amorphous SiO2 surface with 4.1 OH groups per nm², band of the skeletal bend at CH bonded to two C (mixed with the C-C stretch of CH bonded to two C; skeletal bend at C bonded to two C and Si; the highest in wavenumber of 3 such; one mode per cell) at the reacting site after the step O-H* + SiPh(OMe)3 → O-SiPh(OMe)2* + MeOH, 1.5 nm² cell
functional: r2SCAN+rVV10
remark: not checked against measurements; one small patch, and a learned potential made the glass; the product may have lower forms
IR intensity per cell with the field normal to the surface: 1.4 km/mol

H/Si(111) (H-capped everywhere but the reacting site), band of the antisymmetric deformation of SiH3 bonded to Si (2 modes per cell) at the reacting site after the step SiH4(g) → SiH3* + H* (at two neighbouring top atoms (bare Si and bare Si)), 1.2 nm² cell
functional: DFT (PBEsol)
remark: not checked against measurements; the product may have lower forms
IR intensity per cell with the field normal to the surface: 0.0 km/mol

β-Si3N4(0001) surface terminated with 6.0 NH2 and 6.0 NH per nm², band of the antisymmetric N-H stretch of weakly hydrogen-bonded NH2 bonded to Hf and Si (one mode per cell) at the reacting site after the step N-HfCl3* + NH3 → N-HfCl2(NH2)* + HCl (earlier: HfCl4 binds at N-H and loses Cl as HCl), 1.5 nm² cell
functional: rev-vdW-DF2
remark: not checked against measurements; the product may have lower forms
IR intensity per cell with the field normal to the surface: 7.0 km/mol